First-principles data

| Formula | System | Functional | Remark | Result |
|---|---|---|---|---|
| a shorted capacitor of polar (Pca21) Hf0.5Zr0.5O2 (111) between Rh(111) electrodes | 6 cation planes thick, ordered alloy, fcc Rh strained to fit the film, abrupt single-domain model, polarization counted from cubic fluorite, with 1/2 O added and 1/2 H added for each outermost cation at its top interface, polarized away from the top interface | r²SCAN+rVV10 | not checked against measurements | out-of-plane zero-field polarization of the structure in the film's middle (counted from cubic fluorite) 30.6 μC/cm²; electric displacement field in the film's middle 30.4 μC/cm²; out-of-plane strain in the film's middle (relative to the bulk at the same in-plane lattice) 0.0 %; mean out-of-plane polar cation-anion offset in the bulk 0.17 Å |
| a shorted capacitor of wurtzite Al0.67Sc0.33N (0001) between Pt(111) electrodes | 8 cation planes thick, ordered alloy with zigzag chains of the rarer cation, fcc Pt strained to fit the film, abrupt single-domain model, with Nb in place of the metal of the electrode's first plane at its top interface, polarized away from the top interface | r²SCAN+rVV10 | not checked against measurements; an electrode reconstructed | out-of-plane zero-field polarization of the structure in the film's middle (counted from the layered hexagonal structure) 113.4 μC/cm²; electric displacement field in the film's middle 117.6 μC/cm²; out-of-plane strain in the film's middle (relative to the bulk at the same in-plane lattice) 0.9 % |
| shorted BaTiO$_3$-based FeCAP (P4mm phase, (001) orientation) with Pt(001) electrodes | 17 cation planes thick, ending in BaO, fcc Pt strained to fit the film, abrupt single-domain model, with La in place of all the outermost cations at its top interface, polarized away from the top interface, reached by spontaneous reversal from the opposite polarity | r²SCAN+rVV10 | not checked against measurements | out-of-plane zero-field polarization of the structure in the film's middle 35.9 μC/cm²; electric displacement field in the film's middle 36.2 μC/cm²; out-of-plane strain in the film's middle (relative to the bulk at the same in-plane lattice) 0.1 %; mean out-of-plane polar cation-anion offset in the bulk 0.14 Å |
| ZrN/ZnO/ZrN stack in short circuit ((0001)-oriented wurtzite film, N-terminated (111) electrodes) | 8 cation layers thick, rock-salt ZrN strained to match the film, abrupt interfaces, single domain | r²SCAN+rVV10 | not checked against measurements; carriers spilled into the film in r2SCAN+rVV10, so barriers and fields reflect a pinned band edge, not the interface | out-of-plane zero-field polarization of the structure in the film's middle (counted from the layered hexagonal structure) 80.9 μC/cm²; electric displacement field in the film's middle 77.3 μC/cm² |